Compound & Case & Functional & Remark & ΔE$_{FS}$ of an interstitial solute, bulk TiSi$_{2}$ site to TiSi$_{2}$ fracture surface (negative if bound) [eV] \\
\hline
interstitial C at the coincidence interface of C54 TiSi2(001) with two sheets of graphene & one solute atom per 0.59 nm², matched at 1:4 surface cells, rotated by 0.1°, graphene strained by -2.8% and -3.4%, with a the shortest axis and c the longest & r2SCAN+rVV10 & not checked against measurements; an idealized interface, with no sites tried inside the graphene; may not be fully relaxed & -1.85 \\